Calculated properties

HSE06//r2SCAN+rVV10 gives the reaction OH(surface) + 1/2 Cl2(g) → Cl(surface) + 1/2 O2(g) + 1/2 H2(g) on hydroxyl-terminated monoclinic-phase HfO2(001) carrying 7.6 bridging OH groups per nm², after 3.8 OH groups per nm² were each replaced by one Cl (cell area 1.05 nm²) (remark: not checked against measurements) a cumulative average reaction energy up to this coverage, starting from zero of 1.62 eV. r2SCAN+rVV10 gives the reaction H(surface) + 1/2 I2(g) → I(surface) + 1/2 H2(g) on (2×1) Si(100) with H on every dimer atom, one each, after 5.1 nm⁻² of the H is displaced by I (cell area 1.18 nm²) (remark: this method missed its lab check on metals) a cumulative average reaction energy up to this coverage, starting from zero of -0.94 eV. HSE06//r2SCAN+rVV10 predicts that the reaction H2O(g) → O(surface) + H2(g) on Si0.5Ge0.5(100)-(2×1), with one H on each dimer atom, after adsorbing 3.3 O per nm² (1.23 nm² cell) (remark: r2SCAN+rVV10 missed its lab check on metals; a rebuilt layer, which a real surface needn't reach; one random arrangement of the alloy) has a cumulative average reaction energy up to this coverage, starting from zero of -1.03 eV. r2SCAN+rVV10 predicts that the reaction HBr(g) → Br(surface) + 1/2 H2(g) on Br-covered Cu(110) at a coverage of 5.6 Br atoms/nm², starting from the clean surface (cell area 0.72 nm²) (remark: this method missed its lab check) has a cumulative average reaction energy up to this coverage, starting from zero of -1.89 eV. RPBE//r2SCAN+rVV10 gives the reaction HF(g) → F(surface) + 1/2 H2(g) on initially bare AlN(10-10), after adsorbing 6.5 F per nm² (0.93 nm² cell) (remark: not checked against measurements; a rebuilt layer, which a real surface needn't reach) a cumulative average reaction energy up to this coverage, starting from zero of -1.31 eV. r2SCAN+rVV10 gives the reaction Br(g) → Br(surface) on Br-covered Al(111) at a coverage of 7.3 Br atoms/nm², starting from the clean surface (cell area 0.83 nm²) (remark: this method missed its lab check; a rebuilt layer, which a real surface needn't reach) a cumulative average reaction energy up to this coverage, starting from zero of -3.07 eV. r2SCAN+rVV10 predicts that the reaction H(g) → H(surface) on rearranged form of bare β-Ga2O3(010), after adsorbing 2.9 H per nm² (1.37 nm² cell) (remark: not checked against measurements; a rebuilt layer, which a real surface needn't reach) has a cumulative average reaction energy up to this coverage, starting from zero of -3.04 eV. rev-vdW-DF2//r2SCAN+rVV10 predicts that the reaction HBr(g) → HBr(surface, split or whole) on otherwise clean, siloxane-terminated (0001) surface of α-quartz SiO2 at an adsorbed HBr coverage of 2.8 nm⁻² (cell area 1.44 nm²) (remark: not checked against measurements; a rebuilt layer, which a real surface needn't reach) has a cumulative average reaction energy up to this coverage, starting from zero of -0.61 eV and an avg. reaction energy, initial coverage 1.4 nm⁻², final coverage as stated of -0.45 eV.